{"compound": "α-cristobalite SiO2(101) surface with 4.9 single silanol groups per nm²", "system": "band of the bend of OH bonded to Si (mixed with the Si-O stretch of OH bonded to Si; motion of the slab's own bonds; the higher in wavenumber of 2 such; one mode per cell) at the reacting site after the step O-HfCl3* + H2O2 → O-HfCl2(OOH)* + HCl (earlier: HfCl4 binds at O-H and loses Cl as HCl), 1.6 nm² cell", "method": "DFT (PBEsol)", "remark": "not checked against measurements; the product may have lower forms; rough, from few k-points", "infrared intensity (per cell, summed over both in-plane directions) [km/mol]": 34}
{"compound": "clean Si0.5Ge0.5(001)-2×1 slab", "system": "band of the antisymmetric deformation of CH3 bonded to Si (2 modes per cell) at the reacting site after the step SiH3CH3(g) → SiH2CH3* + H* (at the two atoms of one dimer (bare Si and bare Si)), 2.5 nm² cell", "method": "rev-vdW-DF2", "remark": "not checked against measurements; the product may have lower forms", "infrared intensity (per cell, field normal to the surface) [km/mol]": 3.4}
{"compound": "(110)-oriented silicon with hydrogen surface termination outside the reaction site", "system": "band of the Si-H stretch of SiH bonded to three Si (4 modes per cell) beside the reacting site before the step GeCl4(g) → GeCl3* + Cl* (at two bonded surface atoms (bare Si and bare Si)), 1.3 nm² cell", "method": "DFT (PBEsol)", "remark": "not checked against measurements; rough, from few k-points", "infrared intensity (per cell, summed over both in-plane directions) [km/mol]": 280}
{"compound": "bare GaN(10-10) surface", "system": "band of the skeletal bend at N bonded to two C and two Ga (mixed with the skeletal bend at Ga bonded to four N; the lower in wavenumber of 2 such; one mode per cell) at the reacting site after the step Hf(NMe2)4 → Hf(NMe2)3* + NMe2*, 1.0 nm² cell", "method": "DFT (PBEsol)", "remark": "not checked against measurements; the product may have lower forms", "infrared intensity (per cell, field normal to the surface) [km/mol]": 0.0}
{"compound": "β-Si3N4(0001) with 6.0 NH2 and 6.0 NH per nm²", "system": "band of the antisymmetric Si-N stretch of NH2 bonded to two Si (mixed with the bend of NH bonded to two Si; 2 modes per cell) at the reacting site after the step N-MoF5* + NH3 → N-MoF4(NH2)* + HF (earlier: MoF6 binds at N-H and loses F as HF; one surface proton had also moved), 1.5 nm² cell", "method": "DFT (PBEsol)", "remark": "not checked against measurements; the product may have lower forms; less sure, as it couples to atoms that were held", "infrared intensity (per cell, field normal to the surface) [km/mol]": 3.8}
{"compound": "AlN(10-10), with one NH2 on each top Al and one H on each top N", "system": "band of the Al-N stretch of NH2 bonded to Al (4 modes per cell) at the reacting site after the step N-H* + N-Hf(NH2)3* → (N)2Hf(NH2)2* + NH3 (earlier: HfCl4 binds at N-H and loses Cl as HCl, then NH3 replaces the grafted group's Cl with NH2, releasing HCl (three times)), 0.9 nm² cell", "method": "r2SCAN+rVV10", "remark": "not checked against measurements; the product may have lower forms", "infrared intensity (per cell, field normal to the surface) [km/mol]": 57}
{"compound": "amorphous InGaZnO4 with a surface OH density of 6.9 nm⁻²", "system": "band of the bend of OH bonded to Ga (the higher in wavenumber of 2 such; one mode per cell) at the reacting site before the step O-ZrCl3* + H2O → O-ZrCl2(OH)* + HCl (earlier: ZrCl4 binds at O-H and loses Cl as HCl), 1.2 nm² cell", "method": "DFT (PBEsol)", "remark": "not checked against measurements; one small patch, and a learned potential made the glass; other bonds also changed, which the equation doesn't show; rough, from few k-points", "infrared intensity (per cell, summed over both in-plane directions) [km/mol]": 110}
{"compound": "pristine Ru(0001) slab", "system": "band of the skeletal bend at Si bonded to three C and three Ru (mixed with the symmetric Ru-Si stretch of Si bonded to three C and three Ru; Ru-C stretch of CH3 bonded to Ru and Si; one mode per cell) at the reacting site before the step SiMe3* → SiMe2* + Me* (earlier: SiMe3(NMe2) dissociates at its bond to NMe2), 1.0 nm² cell", "method": "DFT (PBEsol)", "remark": "not checked against measurements", "infrared intensity (per cell, field normal to the surface) [km/mol]": 3.2}
{"compound": "hydroxylated α-Al2O3(0001) surface with 15.3 bridging OH groups per nm²", "system": "band of the Al-O stretch of OH bonded to two Al (3 modes per cell) at the reacting site after the step O-H* + HfI4 → O-HfI3* + HI, 1.4 nm² cell", "method": "r2SCAN+rVV10", "remark": "not checked against measurements; the product may have lower forms; less sure, as it couples to atoms that were held", "infrared intensity (per cell, field normal to the surface) [km/mol]": 27}
{"compound": "pristine Mo(110) slab", "system": "band of the C-H stretch of CH3 bonded to N (the lower in wavenumber of 2 such; 2 modes per cell) at the reacting site before the step NMe2* → NMe* + CH3* (earlier: NMe2 is adsorbed alone), 1.1 nm² cell", "method": "r2SCAN+rVV10", "remark": "not checked against measurements", "infrared intensity (per cell, field normal to the surface) [km/mol]": 13}
{"compound": "hydroxylated m-HfO2(-111) with 2.3 terminal and 2.3 bridging OH groups per nm²", "system": "band of the antisymmetric Si-Cl stretch of Cl bonded to Hf and Si (mixed with the antisymmetric Hf-O stretch of O bonded to three Hf and Si; one mode per cell) at the reacting site after the step O-H* + Si2Cl6 → O-Si(SiCl3)Cl2* + HCl (SiCl3 = trichlorosilyl), 1.3 nm² cell", "method": "DFT (PBEsol)", "remark": "not checked against measurements; the product may have lower forms", "infrared intensity (per cell, field normal to the surface) [km/mol]": 1.3}
{"compound": "bare anatase TiO2(101)", "system": "band of the Mo-O stretch of O bonded to Mo and Ti (one mode per cell) at the reacting site before the step MoO2Cl* → MoO2* + Cl* (earlier: MoO2Cl2 dissociates at its bond to Cl), 1.2 nm² cell", "method": "DFT (PBEsol)", "remark": "not checked against measurements", "infrared intensity (per cell, field normal to the surface) [km/mol]": 37}